Computed values

DFT-HSE06 run on 4H-silicon carbide in P6_3mc, Be_Si–P_Si, 4H polytype, charge 0, spin 1/2, on the hexagonal site of Si and the quasi-cubic site of Si, about C1 symmetry, nucleus: Si with 4 C at 1.86 to 1.90 Å, 1.86 Å from the atom with the most spin, the highest in isotropic coupling's size of 3 such (remark: the isotropic part lacks core polarization) finished: ²⁹Si principal hyperfine coupling constant (smallest in magnitude) = 26.5 MHz, middle principal silicon-29 HFC value by magnitude = 28.8 MHz, silicon-29 hyperfine interaction along the principal axis of strongest coupling = 30.6 MHz
DFT-HSE06 run on diamond cubic silicon, Zn_Si–Ni_i, charge -1, spin 1/2, about Cs symmetry, nucleus: Si with 4 Si at 2.33 to 2.45 Å and 1 Ni at 2.34 Å, 2.34 Å from the atom with the most spin, mean of 2 alike (remark: the isotropic part lacks core polarization) finished: ²⁹Si principal hyperfine coupling constant (smallest in magnitude) = 21.6 MHz, middle principal silicon-29 HFC value by magnitude = 23.2 MHz, silicon-29 hyperfine interaction along the principal axis of strongest coupling = 25.0 MHz
DFT-HSE06 run on alpha-quartz SiO2 in P3221, Sn on Si's site next to interstitial Cu, charge 0, spin 1/2, about C1 symmetry, nucleus: Si with 4 O at 1.59 to 1.62 Å, 3.21 Å from the atom with the most spin (remark: this charge is never the stable one; the isotropic part lacks core polarization) finished: ²⁹Si principal hyperfine coupling constant (smallest in magnitude) = -2.15 MHz, middle principal silicon-29 HFC value by magnitude = -2.40 MHz, silicon-29 hyperfine interaction along the principal axis of strongest coupling = -6.06 MHz
DFT-HSE06 run on β-silicon nitride, Al_Si–Al_Si, charge -1, spin 1/2, about Cs symmetry, nucleus: Si with 4 N at 1.72 to 1.73 Å, 1.73 Å from the atom with the most spin (remark: the isotropic part lacks core polarization) finished: ²⁹Si principal hyperfine coupling constant (smallest in magnitude) = 29.7 MHz, middle principal silicon-29 HFC value by magnitude = 29.9 MHz, silicon-29 hyperfine interaction along the principal axis of strongest coupling = 30.9 MHz
DFT-HSE06 run on zinc-blende SiGe in F-43m, Nb on Si's site, an ordered alloy, charge -1, spin 1, about Td symmetry, nucleus: Si with 4 Ge at 2.40 Å, 6.79 Å from the atom with the most spin, mean of 12 alike, the higher in isotropic coupling's size of 2 such (remark: the isotropic part lacks core polarization) finished: ²⁹Si principal hyperfine coupling constant (smallest in magnitude) = 0.55 MHz, middle principal silicon-29 HFC value by magnitude = 0.58 MHz, silicon-29 hyperfine interaction along the principal axis of strongest coupling = 0.68 MHz
DFT-HSE06 run on HZO in Pc, Si_Hf–W_Hf, polar orthorhombic phase, Hf and Zr in alternate (001) planes, charge +1, spin 1/2, about C1 symmetry, nucleus: Si with 4 O at 1.64 to 1.69 Å, part of the defect, 4.15 Å from the atom with the most spin (remark: the isotropic part lacks core polarization) finished: ²⁹Si principal hyperfine coupling constant (smallest in magnitude) = 0.15 MHz, middle principal silicon-29 HFC value by magnitude = 0.18 MHz, silicon-29 hyperfine interaction along the principal axis of strongest coupling = -0.47 MHz
DFT-HSE06 run on orthorhombic hafnia in Pca2_1, Sc_Hf–Si_Hf, charge 0, spin 1/2, about C1 symmetry, nucleus: Si with 6 O at 1.77 to 1.87 Å, part of the defect, 1.77 Å from the atom with the most spin (remark: a lower, rearranged state exists; the electron may be partly the host's own; the isotropic part lacks core polarization) finished: ²⁹Si principal hyperfine coupling constant (smallest in magnitude) = 31.8 MHz, middle principal silicon-29 HFC value by magnitude = 33.3 MHz, silicon-29 hyperfine interaction along the principal axis of strongest coupling = 34.2 MHz
DFT-HSE06 run on HfSiO4 in I41/amd, Co on Hf's site, charge 0, spin 5/2, about Cs symmetry, nucleus: Si with 4 O at 1.58 to 1.66 Å, 3.3 Å from the atom with the most spin (remark: the isotropic part lacks core polarization) finished: ²⁹Si principal hyperfine coupling constant (smallest in magnitude) = 5.38 MHz, middle principal silicon-29 HFC value by magnitude = 5.99 MHz, silicon-29 hyperfine interaction along the principal axis of strongest coupling = 6.40 MHz
DFT-HSE06 run on sapphire (aluminum oxide), Hf_Al–Si_Al, charge +1, spin 1/2, about C3 symmetry, nucleus: Si with 3 O at 1.68 Å, part of the defect and with the most spin (remark: this charge is never the stable one; the isotropic part lacks core polarization) finished: ²⁹Si principal hyperfine coupling constant (smallest in magnitude) = -1287 MHz, middle principal silicon-29 HFC value by magnitude = -1287 MHz, silicon-29 hyperfine interaction along the principal axis of strongest coupling = -1433 MHz